crystal & case & method & transition-state interatomic distance of the Sb–O bond made in the reaction [Å] & transition-state interatomic distance of the H–O bond made in the reaction [Å] & transition-state interatomic distance of the H–I bond made in the reaction [Å] & transition-state interatomic distance of the O–H bond broken in the reaction, smaller of two values [Å] & R(O-H) in the transition-state geometry, longer of the two bonds broken [Å] & d(Sb–I) at the TS (bond cleaved) [Å] \\
\hline
OH-terminated α-cristobalite SiO$_2$(101), 4.9 single SiOH/nm² & reaction O-SbI2* + H2O → O-SbI(OH)* + HI (co-reactant's ligand exchange; following O-H* + SbI3 → O-SbI2* + HI; the grafted Sb is bonded to one O of the surface), surface supercell of 1.63 nm² & r²SCAN+rVV10 & 1.97 & 1.01 & 1.77 & 1.38 & 1.58 & 3.62 \\